DFT results

[PET-OMat-S (machine-learned potential)] MgZn2Te3 [P3m1]: mean atomic volume = 31 Å^3/atom
[r2SCAN meta-GGA] Mg₃HgS₄ [P3m1]: mean atomic volume = 23 Å^3/atom
[DFT (PBEsol)] Cd₂InAsO₂ [I4/mmm]: mean atomic volume = 18 Å^3/atom
[r2SCAN meta-GGA] InBAsP [R3m]: mean atomic volume = 19 Å^3/atom